DFT results

[HSE06] MgZnIn4Se8 [R3m] (remark: doubtful): direction-averaged hole mass mh (harmonic mean) = 0.639 mₑ
[r2SCAN] Pb2HfS4 [Pbam] (remark: doubtful): direction-averaged hole mass mh (harmonic mean) = 0.533 mₑ
[PBEsol] NaCl-type SrO, ε_biax = +3% in the (110) plane, all other strains zero: direction-averaged hole mass mh (harmonic mean) = 0.908 mₑ, energy difference ΔE with respect to the unstrained lattice = 19.84 meV per atom, mean in-plane stress σ∥ (positive = tensile) = 5.912 GPa
[HLE17] CaBiO3 [R-3]: direction-averaged hole mass mh (harmonic mean) = 1.642 mₑ, median optical transition energy = 4.543 eV